DFT results

CH3O on C6H6-precovered Mo(321) (1.2 C6H6/nm²), surface cell area 1.67 nm² by optB88-vdW//rev-vdW-DF2 (remark: the same calculation in rev-vdW-DF2 missed its lab check on clean surfaces) -> formation energy (against CH4(g), H2O(g) and H2(g)) -0.92 eV